Simulation summary

Formula	Theory	Remark	Result
orthorhombic BaCu<sub>2</sub>S<sub>2</sub>(001)/trigonal CaMg<sub>2</sub>Sb<sub>2</sub>(0001) heterointerface	r²SCAN+rVV10 with HSE06 band edges	-	barrier height for holes going from BaCu<sub>2</sub>S<sub>2</sub> to CaMg<sub>2</sub>Sb<sub>2</sub> -0.42 eV; barrier height for electrons going from CaMg<sub>2</sub>Sb<sub>2</sub> to BaCu<sub>2</sub>S<sub>2</sub> 0.43 eV
tetragonal SnO(001)/orthorhombic SrHfO<sub>3</sub>(010) heterointerface	r²SCAN+rVV10 with HSE06 band edges	-	barrier height for holes going from SnO to SrHfO<sub>3</sub> 2.43 eV; barrier height for electrons going from SrHfO<sub>3</sub> to SnO -3.07 eV
tetragonal AlInAs<sub>2</sub>(001) [zincblende (100)]/cubic LiCl(100) heterointerface	r²SCAN+rVV10 with HSE06 band edges	-	barrier height for holes going from AlInAs<sub>2</sub> to LiCl 3.68 eV; barrier height for electrons going from LiCl to AlInAs<sub>2</sub> -2.82 eV
I-42d ZnGeAs2(100) on F-43m GaP(100), fit 2	r²SCAN+rVV10 with dielectric-dependent hybrid r²SCAN band edges	not checked against measurements	barrier height for holes going from ZnGeAs<sub>2</sub> to GaP 0.63 eV; barrier height for electrons going from GaP to ZnGeAs<sub>2</sub> -0.70 eV